Simulation summary

Al3Ir (space group P42/mnm, #136) | HSE06 | calculated band gap 0.00 eV
KMoO(PO4)Cl (space group P4/nmm) | HSE06 | calculated band gap 2.86 eV